Computed values

* amorphous Si62La17Ti16Y5 oxide: r²SCAN with HSE06's shift (remark: a learned potential made the glass) calculated E_Tauc 4.45 eV, n at 633 nm 1.742
* La21.8Ti15.2O63 glass: r²SCAN with HSE06's shift (remark: a learned potential made the glass) calculated E_Tauc 4.56 eV, n at 633 nm 2.146
* amorphous As24Ge11.5Se38.1Te26.4: HSE (remark: a learned potential made the glass) calculated gap without tail states 1.87 eV
* Al20.9Mg15.1Si5.9O58.2 glass: HSE (remark: a learned potential made the glass) calculated E_gap (incl. tail states) 5.05 eV
* B17Si11.3Y9.4O62.3 glass: r²SCAN (remark: a learned potential made the glass) total dielectric constant (electronic + ionic) 6.63
* amorphous Ge18Se82: r²SCAN with HSE06's shift (remark: a learned potential made the glass; this method failed a lab check: Tauc gap, between like materials) calculated E_Tauc 1.71 eV
* Si18.2B8Y6.5Al3.6O63.6 glass: r²SCAN+rVV10 (remark: a learned potential made the glass) mass per unit volume 2.823 g/cm3, elastic modulus (E) 63.4 GPa, mean number of nearest neighbours around a cation 4.24, mean bond distance 1.795 Å, formation energy per atom -3.05 eV/atom
* germanium-antimony-tellurium-selenium glass (20 at.% Ge, 5 at.% Sb, 27 at.% Te and 48 at.% Se): r²SCAN with HSE06's shift (remark: a learned potential made the glass; this method failed a lab check: Tauc gap, between like materials) calculated E_Tauc 1.25 eV
* amorphous Ge24Sb8S50Te18: r²SCAN with HSE06's shift (remark: a learned potential made the glass; this method failed a lab check: Tauc gap, between like materials) calculated E_Tauc 1.44 eV
* germanium-antimony-tellurium-sulfur glass (20 at.% Ge, 5 at.% Sb, 25 at.% Te and 50 at.% S): r²SCAN with HSE06's shift (remark: a learned potential made the glass) n at 1550 nm 2.639
* amorphous Si65Al35 oxynitride with 50% N: r²SCAN (remark: a learned potential made the glass) total dielectric constant (electronic + ionic) 8.26
* glassy iron-titanium-boron (73 at.% Fe, 12 at.% Ti and 15 at.% B): r²SCAN (remark: a learned potential made the glass) mass per unit volume 7.000 g/cm3, average coordination number Z 12.3, mean bond distance 2.538 Å, formation energy per atom -0.00743 eV/atom
* arsenic-tellurium-selenium-sulfur glass (5 at.% As, 42 at.% Te, 5 at.% Se and 48 at.% S): r²SCAN+rVV10 (remark: a learned potential made the glass) mass per unit volume 4.196 g/cm3, elastic modulus (E) 15.7 GPa, average coordination number Z 2.21, mean bond distance 2.480 Å, formation energy per atom 0.114 eV/atom
* germanium-silicon-selenium glass (25 at.% Ge, 11 at.% Si and 64 at.% Se): r²SCAN+rVV10 (remark: a learned potential made the glass) mass per unit volume 3.884 g/cm3, elastic modulus (E) 15.0 GPa, average coordination number Z 2.69, mean bond distance 2.360 Å, formation energy per atom -0.256 eV/atom
* Al18.8B11Mg5.7Si5.3O55.7N3.6 glass: r²SCAN+rVV10 (remark: a learned potential made the glass) mass per unit volume 2.739 g/cm3, elastic modulus (E) 109 GPa, mean number of nearest neighbours around a cation 4.12, mean bond distance 1.744 Å, formation energy per atom -2.85 eV/atom
* amorphous Co54Fe26B20: r²SCAN (remark: a learned potential made the glass) mass per unit volume 8.016 g/cm3, average coordination number Z 12.2, mean bond distance 2.429 Å, formation energy per atom 0.0132 eV/atom
* Si17.3Mg14.2Al7.9O60.6 glass: a learned potential density (d) 2.601 g/cm3, number density 77.81 atoms/nm³, mean cation co-ordination number 4.315
* Zn33.1Ga7In6.5O53.4 glass: r²SCAN+rVV10 (remark: a learned potential made the glass) mass per unit volume 5.701 g/cm3, elastic modulus (E) 94.0 GPa, mean number of nearest neighbours around a cation 4.34, mean bond distance 1.995 Å, formation energy per atom -1.65 eV/atom
* silicon-tellurium glass (33 at.% Si and 67 at.% Te): r²SCAN+rVV10 (remark: a learned potential made the glass) mass per unit volume 4.340 g/cm3, elastic modulus (E) 16.5 GPa, average coordination number Z 2.67, mean bond distance 2.542 Å, formation energy per atom 0.0188 eV/atom
* amorphous Ge28As22Sb20Te30: r²SCAN with HSE06's shift (remark: a learned potential made the glass; this method failed a lab check: Tauc gap, between like materials) calculated E_Tauc 0.311 eV
* germanium-antimony-tellurium-sulfur glass (49 at.% Ge, 7 at.% Sb, 31 at.% Te and 13 at.% S): r²SCAN with HSE06's shift (remark: a learned potential made the glass; this method failed a lab check: Tauc gap, between like materials) calculated E_Tauc 0.406 eV
* La18.2Si15.6Ti2.5O63.6 glass: HSE (remark: a learned potential made the glass) calculated E_gap (incl. tail states) 5.25 eV
* SiC2N1.348 glass (ρ = 2.755 g/cm³): r²SCAN+rVV10 (remark: a learned potential made the glass) elastic modulus (E) 265 GPa, average coordination number Z 3.28, mean bond distance 1.628 Å, formation energy per atom -0.153 eV/atom, p -0.69 GPa
* glassy Fe6Co3B: r²SCAN (remark: a learned potential made the glass) mass per unit volume 7.825 g/cm3, average coordination number Z 12.5, mean bond distance 2.518 Å, formation energy per atom 0.0528 eV/atom
* germanium-arsenic-selenium glass (35 at.% Ge, 24 at.% As and 41 at.% Se): HSE (remark: a learned potential made the glass) calculated gap without tail states 1.76 eV
* Zn15.4In13Ge12.2O59.3 glass: r²SCAN+rVV10 (remark: a learned potential made the glass) mass per unit volume 5.711 g/cm3, elastic modulus (E) 92.3 GPa, mean number of nearest neighbours around a cation 4.77, mean bond distance 1.998 Å, formation energy per atom -1.71 eV/atom
* arsenic-tellurium-selenium-sulfur glass (17 at.% As, 23 at.% Te, 40 at.% Se and 20 at.% S): r²SCAN+rVV10 (remark: a learned potential made the glass) mass per unit volume 4.401 g/cm3, elastic modulus (E) 15.1 GPa, average coordination number Z 2.20, mean bond distance 2.447 Å, formation energy per atom 0.0481 eV/atom
* Si2Te5S3 glass: r²SCAN with HSE06's shift (remark: a learned potential made the glass) n at 1550 nm 3.187
* SiB2.455C0.273N0.818 glass (ρ = 2.317 g/cm³): r²SCAN+rVV10 (remark: a learned potential made the glass) elastic modulus (E) 207 GPa, average coordination number Z 4.21, mean bond distance 1.802 Å, formation energy per atom -0.0758 eV/atom, p -3.4 GPa
* amorphous N54Si46 at 3.144 g/cm³: r²SCAN (remark: a learned potential made the glass) total dielectric constant (electronic + ionic) 9.76
* Nb14.5Ti14.5Si1.9O69.1 glass: r²SCAN with HSE06's shift (remark: a learned potential made the glass) calculated E_Tauc 4.17 eV, n at 633 nm 2.247
* Si19.3B10.2Ca8.3O62.2 glass: r²SCAN (remark: a learned potential made the glass) total dielectric constant (electronic + ionic) 5.83